r²SCAN on r²SCAN+rVV10 geometries predicts that an O atom (in a molecule with no bond to the surface; bonded to H and C; donating an H bond to O) of intact adsorbed acetylacetone (enol) on α-cristobalite SiO2(101) with 2.4 OSiMe3 and 2.4 OH per nm² (coverage 0.61 per nm²) (remark: one of several forms of this termination; at best metastable, as a reacted form is lower) has an atoms-in-molecules (AIM) charge on O in the ground state of -1.23 e, a Bader charge of O with the core hole (hole charge included) of -0.74 e and a ΔN_Bader of the adsorbate (core-hole state minus ground state, overestimates charge transfer) of 0.07. r2SCAN gives Ni_i in α-Al2O3 in R-3c (charge 0) a mean Bader charge on 2 O atoms at 2.7 Å from the defect centre of -1.69 e, a Bader atomic charge at a single O site (distance to defect centre: 2.8 Å) of -1.69 e, a Bader atomic charge at a single Al site (distance to defect centre: 3.1 Å) of 2.52 e, a Bader atomic charge at a single Al site (distance to defect centre: 3.2 Å) of 2.52 e, a Bader atomic charge at a single O site (distance to defect centre: 3.4 Å) of -1.69 e and a Bader atomic charge at a single O site (distance to defect centre: 3.8 Å) of -1.68 e. r2SCAN predicts that Si_Hf in monoclinic HfO2 in P21/c (charge 0) has a Bader atomic charge at a single O site (distance to defect centre: 1.6 Å) of -1.47 e, a mean Bader charge on 3 O atoms at 1.7 Å from the defect centre of -1.49 e, a Bader atomic charge at a single O site (distance to defect centre: 2.7 Å) of -1.30 e, a Bader atomic charge at a single O site (distance to defect centre: 2.8 Å) of -1.31 e, a Bader atomic charge at a single O site (distance to defect centre: 2.9 Å) of -1.29 e and a Bader atomic charge at a single Hf site (distance to defect centre: 3.0 Å) of 2.65 e. r2SCAN gives the V_O-Sn_Ga associate in ZnGaInO4 in P2/m (Ga and Zn ordered in rows, charge +1, on the O site with 2 Ga at 1.88 to 2.15 Å and 2 Zn at 1.97 Å, atom: O with 1 Ga at 1.86 Å, 2 Zn at 2.01 to 2.02 Å and 1 Sn at 2.25 Å, 2.3 Å from the defect) a QTAIM atomic charge of O in the ground state of -1.30 e and a Bader charge difference Δq of O (defective minus pristine crystal) of 0.00 e. r2SCAN gives Ge on Zr's site next to a vacancy of O in monoclinic ZrO2 in P21/c (charge +2, on the O site with 3 Zr at 2.05 to 2.16 Å) a Bader atomic charge at a single O site (distance to defect centre: 2.9 Å) of -1.32 e, a mean Bader charge on 2 O atoms at 3.1 Å from the defect centre of -1.33 e, a Bader atomic charge at a single O site (distance to defect centre: 3.2 Å) of -1.37 e, a mean Bader charge on 2 O atoms at 3.6 Å from the defect centre of -1.32 e, a Bader atomic charge at a single O site (distance to defect centre: 3.7 Å) of -1.37 e and a Bader atomic charge at a single O site (distance to defect centre: 3.9 Å) of -1.36 e.